DFT results

| Compound | Space group | Case | Method | Remark | Result | experiment |
|---|---|---|---|---|---|---|
| SnZrO<sub>3</sub> | No. 148 | sheet, 1-layer | GW (G₀W₀@r²SCAN) | - | calculated direct band gap 5.966 eV | - |
| Pd2Cu2Sn | C2/m | Ni substituting for Pd, 1 in 12 | HSEsol | - | density of states N(E) averaged over approximately E<sub>F</sub> ± 0.4 eV 0.290 states/eV per atom | - |
| Li<sub>2</sub>Sn<sub>2</sub>Se<sub>3</sub> | No. 2 | Pb dopant on a Sn site, 1 in every 10 substituted | r²SCAN | doubtful: the cells may differ in a second way, such as a distortion that only some of them made, so their differences needn't come from the stated change | ΔE<sub>sub</sub> -0.49 eV | - |
| Tm<sub>2</sub>Ni<sub>2</sub>Al | No. 71 | - | GGA-PBEsol | - | atomic volume 17.8 A^3/atom | - |
| CsMnVCl<sub>6</sub> | No. 149 | (11-20) facet, 9.5 Å thick film | WC | doubtful: it includes the strain energy of another functional's geometry | surface formation energy 0.20 J m⁻² | - |
| TiNbMnRu | - | (110) film, about 9 Å thick, with Ni for the outermost Mn | GGA-PBEsol | - | electron work function 4.49 eV | - |
| RbKNaCuF<sub>6</sub> | No. 216 | - | PBEsol+DMFT | - | largest local d moment surviving at long times in the paramagnet 1.799 μ_B; highest instantaneous on-site magnetic moment of the d electrons 1.845 μ_B | - |
| Ba<sub>3</sub>Ga<sub>2</sub> | No. 15 | (110) facet, 12.3 Å thick film | PET-OMat-S (machine-learned potential) | - | surface formation energy 0.24 J m⁻² | - |
| geikielite (MgTiO3) | R-3 | Zn substituting for Ti, 1 in 8 | HSE | - | calculated widest band gap in the vicinity of the Fermi level 3.569 eV; calculated HOMO-LUMO gap 1.409 eV; total spin moment per cell 2 μ_B; largest local spin magnetic moment μ<sub>spin</sub> 0.390 μ_B | undoped MgTiO3 (R-3): band gap 3.7 eV (298 K) |
| rock-salt MnN | No. 225 | Ag dopant on a Mn site, 1 in every 16 substituted | HSEsol | not the ground state | density of states N(E) averaged over approximately E<sub>F</sub> ± 0.4 eV 0.201 states/eV per atom; spin polarisation in the vicinity of the Fermi level 92.52 %; total spin moment per cell 58 μ_B; largest local spin magnetic moment μ<sub>spin</sub> 3.816 μ_B | - |
| Sn<sub>3</sub>PtS<sub>8</sub> | No. 166 | sheet, 2-layer | DFT-LDA | - | ionisation energy 6.61 eV | - |
| NbMoSi | No. 62 | (001) facet, 12.0 Å thick film | SCAN+rVV10 | - | electron work function 4.57 eV | - |
| CoNi3Cu2 | P-3m1 | (0001) surface, 18.2 Å film | r²SCAN | - | surface formation energy 2.27 J m⁻² | - |
| MgWPd<sub>6</sub> | No. 123 | neutral Pd vacancy (next to 2 Mg, 8 Pd and 2 W), simulation box of 32 atoms | MGGAC | - | density of states N(E) averaged over approximately E<sub>F</sub> ± 0.4 eV 0.457 states/eV per atom | - |
| RhZn8 | I4/mmm | (110) surface, 11.5 Å film | DFT-LDA | - | electron work function 4.60 eV | - |
| NbO<sub>2</sub>I | No. 62 | - | HSE06+D3(BJ) | - | calculated direct band gap 1.944 eV; median energy of optical excitations 6.085 eV | - |